Calculated properties

## CsDyO2 (#194)
DFT-HSE06 results
remark: 4f levels left out
calculated smallest direct gap: 4.43 eV
calculated SOC-corrected band gap: 4.16 eV

## KN2Ta (#166)
r²SCAN+rVV10 results
net magnetization: 0.0 μ_B/atom

## La3N8Ta3 (#7)
DFT-HSE06 results
calculated electronic band gap: 0.5 eV

## Ti8Ta4Sn5C8 (P-6m2)
DFT-r2SCAN results
B0: 169 GPa

## Ca18Ac9P8NBr36 (P3m1)
r²SCAN+U, at the ground state's structure results
predicted Ce³⁺ 5d level position below the host CBM: 0.26 eV

## CuO2Rb3 (#92)
r²SCAN+rVV10 results
formation enthalpy: -1.2 eV/atom

## O4RhTa (#109)
DFT-HSE06 results
calculated smallest direct gap: 2.76 eV
calculated SOC-corrected band gap: 2.73 eV

## GaRh2Ti (#12)
DFT-PBEsol results
elastic shear modulus: 86 GPa
tensile modulus: 227 GPa

## Ni3Sb (#63), (0 1 0) face, slab: large
DFT-r2SCAN results
ΔE_NH3* (r2SCAN): -0.69 eV

## Sc2Hf3GeSe10 (P-1)
DFT-r2SCAN results
density: 5.94 g/cm^3
energy relative to competing phases: 38 meV atom⁻¹
cohesive energy per atom: 5.00 eV/atom

## As2BaCo8Ge3Mn3 (#123)
DFT-r2SCAN results
B0: 119 GPa

## tin telluride (#62)
r²SCAN+rVV10, with faces that a learned potential relaxed and DFT didn't results
E_form of a 5 nm particle from MLFF-relaxed slabs not re-relaxed in DFT: -0.178 eV/atom

## HfPd2Pt6 (#71)
DFT-r2SCAN results
formation enthalpy: -0.5 eV/atom

## CdFPSr (#129), (1 0 2) face
r²SCAN+rVV10 results
specific surface energy: 0.7 J/m^2

## Zr2IrPtAuHg (Amm2), (010) surface
DFT-r2SCAN results
workfunction: 4.4 eV

## RhSe6Ti3 (#162), (0001) face
DFT-r2SCAN results
r2SCAN-calculated energy of nondissociative adsorption of H2: -0.40 eV

## Zn8P2SeS3Br2 (P-4)
the study of doping limits (r²SCAN, against HSE06's band edges) results
n-type doping limit (E_CBM − EF): 1.12 eV
lowest Fermi level attainable by p-type doping, referenced to the VBM: 1.12 eV
doping limit (lesser of n-type and p-type): 1.12 eV

## Ag2LiSc (#225)
DFT-r2SCAN results
density: 6.16 g/cm^3
energy relative to competing phases: 60 meV atom⁻¹
cohesive energy per atom: 3.00 eV/atom
electronic DOS g(EF): 0.83 per eV per atom

## HoLiS2 (#166), (0001) face, same facet, different termination
DFT-r2SCAN results
remark: may be polar
specific surface energy: 1.4 J/m^2

## AlHf3Ti5 (#190)
DFT-r2SCAN results
density: 7.81 g/cm^3
energy relative to competing phases: 55 meV atom⁻¹
cohesive energy per atom: 5.20 eV/atom
electronic DOS g(EF): 0.50 per eV per atom

## Ti7C6 (R-3)
DFT-r2SCAN results
V/N: 11 A^3/atom

## delafossite copper aluminum oxide (#166)
TASK results
calculated TASK band gap indirectness (E_dir − Eg): 0.61 eV

## CsNi2SiO3(AsO4) (R-3)
DFT-HSE06 results
net magnetization: 0.0 μ_B/atom

## Bi4Ti3O12 (I4/mmm)
a search for surface states (r²SCAN) results
remark: a learned potential puts a cut that couldn't be used 0.13 J/m² lower; the crystal distorts in a learned potential
calculated extent of unoccupied surface states into the band gap: 0.00 eV
calculated band gap narrowing due to occupied surface states: 0.00 eV
calculated combined extension of occupied and unoccupied surface states into the gap: 0.00 eV

## FeLiMn2O6 (#12)
r²SCAN+U results
calculated electronic band gap: 1.7 eV

## KS5Sc3 (#12)
DFT-HSE06 results
calculated electronic band gap: 2.5 eV

## As2Ca4O (#122)
r²SCAN+rVV10 results
net magnetization: 0.0 μ_B/atom

## LaO7W2 (#139)
DFT-r2SCAN results
density: 8.16 g/cm^3
energy relative to competing phases: 96 meV atom⁻¹
cohesive energy per atom: 6.64 eV/atom
electronic DOS g(EF): 0.10 per eV per atom

## antifluorite rubidium telluride
r²SCAN+rVV10 results
density: 3.24 g/cm^3
energy relative to competing phases: 7 meV atom⁻¹
cohesive energy per atom: 2.57 eV/atom
experiment: Rb2Te (phase not stated): density 3.62 g/cm³ (pycnometric)

## Cs2GeS4Sn (#14)
r²SCAN+rVV10 results
formation enthalpy: -0.9 eV/atom

## B7SiTi4 (#164)
DFT-r2SCAN results
elastic shear modulus: 213 GPa
tensile modulus: 489 GPa

## calcium metaborate (#60)
r²SCAN+rVV10 results
density: 2.76 g/cm^3
energy relative to competing phases: 26 meV atom⁻¹
cohesive energy per atom: 6.69 eV/atom
experiment: density 2.702 g/cm³ (I)